First-principles data

2H-MoS2 [P6_3/mmc], F-for-S substitution (F_{S}); DD-RSH-CAM (remark: this method missed its lab check); (+/0) thermodynamic transition level above the valence band edge: 0.49 eV; (+/0) thermodynamic transition level below the conduction band edge: 0.98 eV
adsorbate-free Mo(110), C atom (bonded to H and 2 C, and to Mo of the surface; C-C 1.44 to 1.47 Å, C-surface Mo 2.15 Å) of intact adsorbed thiophene, surface concentration Γ = 0.89 nm⁻²; PBEsol ΔSCF on r2SCAN+rVV10 geometries (remark: its lab check passed, but had no case like this; at best metastable, as a reacted form is lower); C 1s BE (vs. E_F, one-point calibration to experiment): 284.15 eV